DFT results

Calculations on the gas-phase electron-impact dissociative ionization e + SOF₃ → SOF₂⁺ + F + 2e with B2GP-PLYP-D3(BJ)//ωB97X-D3(BJ) (remark: not checked against measurements) yield a thermochemical threshold energy at 0 K of 13.08 eV. Calculations on an extra Mo atom in fluorosilicate glass (SiOF) with 7% F (q = 0, mean over supercells) with DFT (r2SCAN) (remark: not checked against measurements; the glass is a bond-switching model; a saddle is unconfirmed) yield a barrier to migrate 10 Å from its lowest site of 2.37 eV. Calculations on the band of the bend of SiH bonded to Cl and two O (2 modes per cell) at the reacting site after the step O-SiHCl2* + H2O → O-SiHCl(OH)* + HCl (earlier: SiHCl3 binds at O-H and loses Cl as HCl) on amorphous SiO₂ with 4.1 OH/nm² (1.5 nm² surface cell) with r2SCAN+rVV10 (remark: not checked against measurements; one small patch, and a learned potential made the glass; the product may have lower forms) yield an infrared intensity (per cell, field normal to the surface) of 33 km/mol. With B2GP-PLYP-D3(BJ)//ωB97X-D3(BJ), we obtain for the AlCl₂⁻ + PH₃⁺ ion-pair channel of gas-phase AlCl₂(PH₃) under electron impact (remark: not checked against measurements) a thermochemical threshold energy at 0 K of 7.99 eV. With DFT (r2SCAN), we obtain for an O atom (bonded to 4 In at 2.09 to 2.31 Å) (the higher in coupling of 2 such) in amorphous In2O3 (defect-free, quenched sample 3) (remark: such values missed their lab check; a learned potential made the glass) a quadrupole coupling C_Q of ¹⁷O of 2.97 MHz and a field-gradient asymmetry η of 0.76. Calculations on Mn at the Σ5 (310)[001] symmetric tilt grain boundary in fcc Rh (occupying Rh lattice sites, 1.09 solutes per nm²) with PBEsol + Landauer transport (remark: the same calculation in r2SCAN missed its lab check on pure metals' clean boundaries; what a magnetic solute adds depends strongly on the functional; may not be converged) yield a specific resistance added to the clean boundary's of -0.013 fΩ m², a specific resistance of 0.531 fΩ m², a mean electron reflection probability of 55.5 % and a Landauer conductance per area of 1.046 ×10¹⁵ S/m². Calculations on SrIn4 [C2/m] (r2SCAN structure, axes b < c < a) with DFT (r2SCAN) yield a mean Fermi velocity of 7.77 ×10⁵ m/s. Calculations on MoO2Cl2 adsorbed on a full inhibitor layer of 1,3-dimethylimidazol-2-ylidene (bound by IMe → C5H7N2* + ½ H2; 3.4 per nm²) on pristine TiN(100) (surface cell area 1.78 nm²) with r2SCAN+rVV10 (remark: its electronic state is in doubt) yield a shortest distance from the molecule's Mo to the surface's N of 2.14 Å, a shortest distance from the molecule's O to the surface's Ti of 1.89 Å, a height of the precursor's Mo above the undisturbed layer's top heavy atom of -2.5 Å and a net Bader charge of the adsorbed molecule of -1.65 e. With DFT (r2SCAN), we obtain for an O atom (bonded to 2 In and 1 Zn; 3.03 Å from the defect) at an O vacancy holding one H (charge +1; as H on metal; the missing O was bonded to 2 In and 1 Ga; nearest metals Ga at 1.8 Å, In at 2.0 Å, In at 2.4 Å, Zn at 3.2 Å and Zn at 3.3 Å) in amorphous InGaZnO4 (cooled at 3 K/ps) (remark: not checked against measurements; a learned potential made the glass; without the cell's charged background, about 0.2 eV higher per unit of positive charge; with the core hole its sign may differ) an initial-state O 1s binding-energy shift (relative to its element's mean in the defect-free film) of -0.04 eV and an initial-state O 1s binding-energy shift (relative to the same atom without the defect) of 0.37 eV. With HSE06 on r2SCAN+rVV10 geometries, we obtain for antipolar orthorhombic (Pbca) HfO2 with Al on 12.5% of the cation sites and compensating vacancies on 3.12% of the O sites, with the dopants filling adjacent cation planes in turn, normal to the polar phase's c axis (fully relaxed Hf₂₈Al₄O₆₂ supercell) (remark: not checked against measurements) a theoretical band gap (counting any defect levels) of 5.70 eV. Calculations on an iron dopant on an aluminum site in wurtzite AlN [P6₃mc, #186] (charge state 0, 5 unpaired spins, defect concentration 1e20 cm⁻³) with HSE06 (partly with r2SCAN force constants) + T-matrix and Boltzmann transport (remark: the same calculation in r2SCAN missed its lab check; leaves out scattering by the defect's spin or reorientation) yield a lattice thermal conductivity at 300 K (perpendicular to c) of 202 W/(m K) and a lattice thermal conductivity at 300 K (along c) of 195 W/(m K). With PBE0-D3(BJ), we obtain for gaseous Ir(C2H4)2Cp a shortest Ir-C distance (centre to ligand) of 2.103 Å, a longest Ir-C distance (centre to ligand) of 2.258 Å, an intrinsic atomic orbital charge on the central Ir of 0.87 e and a Bader charge on the central Ir of 0.60 e. With harmonic transition-state theory on optB88-vdW//rev-vdW-DF2, we obtain for the reaction CoH(PF3)* → Co(PF3)* + H* on Co(0001) (remark: the same calculation in rev-vdW-DF2 missed its lab check on barriers; a bond is so stretched that an adsorbate may be little more than its pieces; a ligand is bound by another atom than usual) a log10 of the backward rate constant in s⁻¹ (300 °C, per site at unit coverages) of 11.4. Calculations on CF₄* on Mo(110) with rev-vdW-DF2 (remark: this method missed its lab check on binding energies) yield a harmonic free energy of adsorption at 10 Pa (200 °C) of 0.90 eV, a harmonic free energy of adsorption at 10 Pa (300 °C) of 1.11 eV and a harmonic free energy of adsorption at 10 Pa (400 °C) of 1.31 eV. Calculations on the reaction N-H* + EtI → N-C2H5* + HI (EtI = iodoethane) on a-Si₃N₄ slab terminated by NH₂ (4.3 nm⁻²) and NH (4.3 nm⁻²) (surface cell area 1.16 nm²) with HSE06-D3(BJ)//r2SCAN+rVV10 (remark: r2SCAN+rVV10 missed its lab check on barriers; its edge-sharing tetrahedra may be unusually reactive; one patch of a glass that a learned potential made; the slab has a lower form) yield an activation barrier (from the adsorbed state) of 1.38 eV and a transition-state energy (relative to the separated reactants) of 0.67 eV. With DFT-PBEsol, we obtain for polar Pca2₁ ZrO₂ containing Mg on 3.12% of cation sites together with compensating O-site vacancies on 1.56% of O sites (biaxially strained (0%) (001) film, single Zr₃₁MgO₆₃ SQS, coherent polarization reversal by exchange of the polar and nonpolar spacer layers) (remark: the same calculation in r2SCAN+rVV10 missed its lab check; real films switch at far lower fields) an intrinsic coercive field from the path's steepest slope (forward) of 8.3 MV/cm and an intrinsic coercive field from the path's steepest slope (backward) of 6.4 MV/cm. With PBE0-D3(BJ)//ωB97X-D3(BJ), we obtain for the gas-phase dissociative ionization e⁻ + PH2(iPr) → PH(iPr)⁺ (rearranged) + H + 2 e⁻ (remark: not checked against measurements) a thermochemical threshold energy at 0 K of 11.03 eV. With DFT (r2SCAN), we obtain for an In atom (neighbours O at 2.10, 2.13, 2.15, 2.24 and 2.32 Å; nearest metal Ga at 3.04 Å; 2.23 Å from the defect) with the most spin in its sphere at an O vacancy (charge +1; the missing O was bonded to 2 In and 2 Zn; nearest metals Zn at 2.2 Å, In at 2.2 Å, In at 2.3 Å, Zn at 2.5 Å and Zn at 3.5 Å) in amorphous In-Ga-Zn-O (In:Ga:Zn = 2:1:1) (remark: not checked against measurements; a learned potential made the glass; it may ionize in a larger cell; this method's Ga and In couplings were 30 to 70% too small in two measured radicals; the isotropic part lacks core polarization; this form is never the stable one in HSE06) an isotropic ¹¹⁵In hyperfine coupling of 1290 MHz, a principal ¹¹⁵In hyperfine value (smallest in size) of 1263 MHz, a principal ¹¹⁵In hyperfine value (middle in size) of 1264 MHz and a principal ¹¹⁵In hyperfine value (largest in size) of 1345 MHz. Calculations on polar o-phase (Pca21) HfO₂ containing uncompensated O vacancies at a site concentration of 3.12% ((001) film at 0% biaxial strain, Hf32O62 cell, uniform polarization reversal with the polar and spacer layers swapping roles) with r2SCAN+rVV10 (remark: this method missed its lab check; real films switch at far lower fields) yield an intrinsic coercive field from the path's steepest slope (forward) of 18.6 MV/cm and an intrinsic coercive field from the path's steepest slope (backward) of 15.3 MV/cm. With hybrid DFT (HSE06), we obtain for polar orthorhombic (Pca2_1) Hf₀.₅Zr₀.₅O₂, Ge on 3.12% of cation sites, uncompensated O vacancies on 3.12% of O sites (stress-free, one Zr₁₆Hf₁₅GeO₆₂ SQS, monodomain, 1 = long axis, 3 = polarization direction with fluorite as the nonpolar reference) (remark: not checked against measurements) a piezoelectric constant e33 of -1.29 C/m², a piezoelectric constant e31 of -1.84 C/m², a piezoelectric constant e32 of -1.68 C/m², a piezoelectric constant e15 of -0.30 C/m² and a piezoelectric constant e24 of 0.58 C/m². Calculations on a chromium interstitial defect in alpha-SnO [P4/nmm, #129] (using elemental reference phases for the atomic chemical potentials) with rev-vdW-DF2 with HSE06 band edges (remark: an unsure finite-size correction; a lower state may be missing; not checked against measurements) yield a formation energy with Fermi level in mid gap of 2.17 eV and a most stable charge with Fermi level in mid gap of 0.00 e. Calculations on the reaction SiH2Cl2(g) → SiHCl2* + H* (dissociative adsorption; SiHCl2 goes to the P atom and H to the Si atom) at the two atoms of one dimer (bare Si and bare P) on clean Si(001)-2×1 (2.36 nm² cell) with rev-vdW-DF2//r2SCAN+rVV10 (remark: r2SCAN+rVV10 missed its lab check on barriers; a lower path may exist) yield an activation barrier (from the adsorbed state) of 0.55 eV, a transition-state energy (relative to the separated reactants) of 0.08 eV, a reverse barrier of 1.56 eV and an overall barrier (largest rise from any state to a later one) of 0.55 eV. Calculations on Al substituting for Ru at the Σ5 (310)[001] symmetric tilt grain boundary in CsCl-type RuAl (substituting for Ru 2.5 Å from the boundary plane, one antisite atom per 0.84 nm²) with DFT (r2SCAN) (remark: not checked against measurements) yield a segregation energy from a substitutional site in bulk RuAl (negative if bound) of 0.44 eV. With scalar-relativistic Hartree-Fock, we obtain for an isolated Rb⁰–Os⁰ atom pair (lowest state found, E(AB) − E(A) − E(B)) (remark: not checked against measurements; lacks spin-orbit coupling, which matters here) an interaction energy (1.1 Å apart) of 150.1 eV, an interaction energy (1.2 Å apart) of 97.44 eV, an interaction energy (1.3 Å apart) of 64.39 eV, an interaction energy (1.4 Å apart) of 43.22 eV, an interaction energy (1.5 Å apart) of 29.06 eV and an interaction energy (1.6 Å apart) of 19.76 eV.